Calculated properties

Q: What does TM give for ScV3B8 in P6/mmm?
A: The formation enthalpy is -0.86 eV per atom.

Q: What does DFT-LDA give for B4Sc3 in Immm (remark: doubtful: it includes the strain energy of another functional's geometry)?
A: The formation enthalpy is -0.71 eV per atom.

Q: What does MACE-MPA-0 (machine-learned potential) give for CuRuVZn in F-43m?
A: The formation enthalpy is -0.04 eV per atom.

Q: What does DFT-LDA give for PtSSnTe3 in P3m1 (remark: doubtful: it includes the strain energy of another functional's geometry)?
A: The formation enthalpy is -0.30 eV per atom.